Compound  Symmetry  Functional  Mean distance from the Pb site to its 5 nearest neighbours [Å]
PbWO5  Cm  r²SCAN  2.139